Simulation summary

Compound; Space group; Functional; Remark; Alloy formation enthalpy from the Immm parent compounds Ba₂Au₂Sn and Sr₂Au₂Sn [meV/atom]
Sn₂Au₄SrBa₃; No. 5; LDA; doubtful: it includes the strain energy of another functional's geometry; 5.901
Sn₂Au₄Sr₃Ba; No. 5; rev-vdW-DF2; doubtful: it includes the strain energy of another functional's geometry; 6.835